Computed values

4H-silicon carbide, Al at an interstitial site, 4H polytype, charge +3, no free-carrier scattering, 1e20 defects/cm³, averaged over directions by HSE06 (partly with r²SCAN force constants) + T-matrix and Boltzmann transport (remark: the same calculation in r2SCAN missed its lab check on dopants that give free carriers; the defect's scattering is probably a little low) → lattice thermal conductivity κL at 300 K with the defect modeled as a massless force-constant perturbation 317 W/(m·K)
wurtzite gallium nitride [#186], Sc substitutional on Ga, neutral, 1e20 defects/cm³, averaged over directions by HSE06 (partly with r²SCAN force constants) + T-matrix and Boltzmann transport (remark: the same calculation in r2SCAN missed its lab check; from a small supercell, whose images affect the defect strongly) → phonon thermal conductivity at 300 K with the defect's mass mismatch but unchanged force constants 201 W/(m·K), phonon thermal conductivity at 300 K with defect-induced force-constant changes but no mass difference 182 W/(m·K)
monoclinic hafnium oxide, C substitutional on O, threefold O site, charge -2, no free-carrier scattering, 1e20 defects/cm³, averaged over directions by r²SCAN + T-matrix and Boltzmann transport (remark: this method missed its lab check on dopants that give free carriers; the host's anharmonic force constants fit less well than usual) → phonon thermal conductivity at 300 K with the defect's mass mismatch but unchanged force constants 13.0 W/(m·K)
cubic diamond (carbon), substitutional F dopant, charge +2, 1 unpaired electron, no free-carrier scattering by HSE06 (partly with r²SCAN force constants) + T-matrix and Boltzmann transport (remark: the same calculation in r2SCAN missed its lab check on dopants that give free carriers; leaves out scattering by the defect's spin or reorientation; from a small supercell, whose images affect the defect strongly) → lattice thermal conductivity κL (300 K, 1e17 defects/cm³) 2590 W/(m·K), phonon thermal conductivity at 300 K and a defect density of 1 × 10¹⁸ cm⁻³ 2420 W/(m·K), κph (T = 300 K, n_def = 1 × 10¹⁹ cm⁻³) 1660 W/(m·K), 300 K lattice thermal conductivity at a defect density of 1E20 cm-3 645 W/(m·K)
alpha-alumina, F at an interstitial site, charge -1, no free-carrier scattering, 1e20 defects/cm³ by HSE06 (partly with r²SCAN force constants) + T-matrix and Boltzmann transport (remark: the same calculation in r2SCAN missed its lab check on dopants that give free carriers; the defect's scattering is probably a little low) → in-plane (⊥ c) lattice thermal conductivity at 300 K 30.8 W/(m·K), phonon thermal conductivity parallel to the c-axis at T = 300 K 32.4 W/(m·K)
3C-gallium phosphide, As substitutional on P, neutral, 1e20 defects/cm³ by HSE06 (partly with r²SCAN force constants) + T-matrix and Boltzmann transport (remark: the same calculation in r2SCAN missed its lab check) → phonon thermal conductivity at 300 K with the defect's mass mismatch but unchanged force constants 77.1 W/(m·K), phonon thermal conductivity at 300 K with defect-induced force-constant changes but no mass difference 111 W/(m·K)
bixbyite indium oxide [#206], N substitutional on O, charge +3, 2 unpaired electrons, N relaxed off the site, no free-carrier scattering by HSE06 (partly with r²SCAN force constants) + T-matrix and Boltzmann transport (remark: the same calculation in r2SCAN missed its lab check on dopants that give free carriers; the defect's scattering is probably a little low; leaves out scattering by the defect's spin or reorientation; rough, as it's largely extrapolated to long waves; rough, as an atom is too loosely held to be harmonic) → κL at 300 K with 1 × 10²¹ defects/cm³ 4.03 W/(m·K)
bromellite (beryllium oxide), As substitutional on O, charge -1, no free-carrier scattering, averaged over directions by r²SCAN + T-matrix and Boltzmann transport (remark: this method missed its lab check on dopants that give free carriers; the defect's scattering is probably a little low; the change in the bonds probably reaches beyond the atoms calculated) → lattice thermal conductivity κL (300 K, 1e17 defects/cm³) 353 W/(m·K), phonon thermal conductivity at 300 K and a defect density of 1 × 10¹⁸ cm⁻³ 345 W/(m·K), κph (T = 300 K, n_def = 1 × 10¹⁹ cm⁻³) 289 W/(m·K), 300 K lattice thermal conductivity at a defect density of 1E20 cm-3 133 W/(m·K), κL at 300 K with 1 × 10²¹ defects/cm³ 36.0 W/(m·K)
diamond-cubic Ge [Fd-3m], Br on Ge's site, charge +1, no free-carrier scattering, 1e20 defects/cm³ by r²SCAN + T-matrix and Boltzmann transport (remark: this method missed its lab check on dopants that give free carriers; rough, as its electronic state depends on the k-points; rough, as an atom is too loosely held to be harmonic) → κph at 300 K for a 20 nm phonon-boundary scattering length 6.27 W/(m·K), κph at 300 K for a 100 nm phonon-boundary scattering length 10.6 W/(m·K), κph at 300 K for a 1000 nm phonon-boundary scattering length 15.7 W/(m·K)
magnesium oxide (MgO) [#225], H at an interstitial site, charge +1, no free-carrier scattering, 1e20 defects/cm³ by HSE06 (partly with r²SCAN force constants) + T-matrix and Boltzmann transport (remark: the same calculation in r2SCAN missed its lab check on dopants that give free carriers; the defect's scattering is probably a little low) → κph at 300 K for a 20 nm phonon-boundary scattering length 17.2 W/(m·K), κph at 300 K for a 100 nm phonon-boundary scattering length 26.6 W/(m·K), κph at 300 K for a 1000 nm phonon-boundary scattering length 35.3 W/(m·K)
β-silicon nitride, As substitutional on Si, charge -1, As relaxed off the site, like an interstitial beside a vacancy, no free-carrier scattering, 1e20 defects/cm³, averaged over directions by PBEsol (partly with r²SCAN force constants) + T-matrix and Boltzmann transport (remark: the same calculation in r2SCAN missed its lab check on dopants that give free carriers; the defect's scattering is probably a little low; may not be converged in the phonon mesh; this method makes the pure crystal's conductivity far too high) → phonon thermal conductivity at 300 K with defect-induced force-constant changes but no mass difference 86.8 W/(m·K)
wurtzite aluminum nitride, W substitutional on Al, charge +1, 2 unpaired electrons, no free-carrier scattering, 1e20 defects/cm³, averaged over directions by HSE06 (partly with r²SCAN force constants) + T-matrix and Boltzmann transport (remark: the same calculation in r2SCAN missed its lab check on dopants that give free carriers; leaves out scattering by the defect's spin or reorientation) → phonon thermal conductivity at 300 K with the defect's mass mismatch but unchanged force constants 121 W/(m·K)
ZnInGaO4 [R3m], Li on In's site, ordered model, charge -2, no free-carrier scattering, 1e20 defects/cm³ by HSE06 (partly with r²SCAN force constants) + T-matrix and Boltzmann transport (remark: the same calculation in r2SCAN missed its lab check on dopants that give free carriers; the defect's scattering is probably a little low; the real, disordered material conducts heat much less well; rough, as an atom is too loosely held to be harmonic) → in-plane (⊥ c) lattice thermal conductivity at 300 K 21.0 W/(m·K), phonon thermal conductivity parallel to the c-axis at T = 300 K 16.6 W/(m·K)
zinc-blende InP [F-43m], vacancy on P's site, charge +1, no free-carrier scattering, 1e20 defects/cm³ by PBEsol (partly with r²SCAN force constants) + T-matrix and Boltzmann transport (remark: the same calculation in r2SCAN missed its lab check on dopants that give free carriers; the defect's scattering is probably a little low; a lower structure may have been missed; this charge state may not be the stable one; rough, as an atom is too loosely held to be harmonic) → κph at 300 K for a 20 nm phonon-boundary scattering length 3.03 W/(m·K), κph at 300 K for a 100 nm phonon-boundary scattering length 5.02 W/(m·K), κph at 300 K for a 1000 nm phonon-boundary scattering length 6.83 W/(m·K)
zincblende gallium arsenide [#216], Ag substitutional on Ga, charge -2, no free-carrier scattering, 1e20 defects/cm³ by r²SCAN + T-matrix and Boltzmann transport (remark: this method missed its lab check on dopants that give free carriers; the defect's scattering is probably a little low) → κph at 300 K for a 20 nm phonon-boundary scattering length 5.38 W/(m·K), κph at 300 K for a 100 nm phonon-boundary scattering length 10.2 W/(m·K), κph at 300 K for a 1000 nm phonon-boundary scattering length 16.9 W/(m·K)
monoclinic zirconia [#14], N substitutional on O, threefold O site, charge -1, no free-carrier scattering, 1e20 defects/cm³, axes a < b < c by PBEsol (partly with r²SCAN force constants) + T-matrix and Boltzmann transport (remark: the same calculation in r2SCAN missed its lab check on dopants that give free carriers; the defect's scattering is probably a little low; the host's anharmonic force constants fit less well than usual) → lattice thermal conductivity along the a axis at 300 K 10.2 W/(m·K), lattice contribution to the thermal conductivity along [010] at 300 K 12.2 W/(m·K), lattice thermal conductivity κL along c* at 300 K 9.10 W/(m·K)
beta-Ga2O3 [C2/m], La on Ga's site, octahedral Ga site, neutral, 1e20 defects/cm³, averaged over directions by r²SCAN + T-matrix and Boltzmann transport (remark: this method missed its lab check) → phonon thermal conductivity at 300 K with the defect's mass mismatch but unchanged force constants 17.2 W/(m·K), phonon thermal conductivity at 300 K with defect-induced force-constant changes but no mass difference 13.7 W/(m·K)
zincblende GeSi, Sn substitutional on Ge, ordered model, neutral, 1e20 defects/cm³ by r²SCAN + T-matrix and Boltzmann transport (remark: this method missed its lab check; the real, disordered material conducts heat much less well) → κph at 300 K for a 20 nm phonon-boundary scattering length 8.76 W/(m·K), κph at 300 K for a 100 nm phonon-boundary scattering length 19.8 W/(m·K), κph at 300 K for a 1000 nm phonon-boundary scattering length 39.7 W/(m·K)
zinc-blende BP [F-43m], F on P's site, charge +1, 1 unpaired electron, F relaxed off the site, no free-carrier scattering by HSE06 (partly with r²SCAN force constants) + T-matrix and Boltzmann transport (remark: the same calculation in r2SCAN missed its lab check on dopants that give free carriers; leaves out scattering by the defect's spin or reorientation; rough, as it's largely extrapolated to long waves; from a small supercell, whose images affect the defect strongly) → κL at 300 K with 1 × 10²¹ defects/cm³ 43.3 W/(m·K)
diamond cubic Si [Fd-3m], Ta on Si's site, charge -1, 2 unpaired electrons, no free-carrier scattering by PBEsol (partly with r²SCAN force constants) + T-matrix and Boltzmann transport (remark: the same calculation in r2SCAN missed its lab check on dopants that give free carriers; leaves out scattering by the defect's spin or reorientation; from a small supercell, whose images affect the defect strongly) → lattice thermal conductivity κL (300 K, 1e17 defects/cm³) 129 W/(m·K), phonon thermal conductivity at 300 K and a defect density of 1 × 10¹⁸ cm⁻³ 119 W/(m·K), κph (T = 300 K, n_def = 1 × 10¹⁹ cm⁻³) 91.4 W/(m·K), 300 K lattice thermal conductivity at a defect density of 1E20 cm-3 44.2 W/(m·K)
c-boron arsenide, Ti substitutional on B, neutral, 1 unpaired electron, Ti relaxed off the site, like an interstitial beside a vacancy, 1e20 defects/cm³ by r²SCAN + T-matrix and Boltzmann transport (remark: this method missed its lab check; leaves out scattering by the defect's spin or reorientation; rough, as its electronic state depends on the k-points) → phonon thermal conductivity at 300 K with the defect's mass mismatch but unchanged force constants 404 W/(m·K), phonon thermal conductivity at 300 K with defect-induced force-constant changes but no mass difference 81.9 W/(m·K)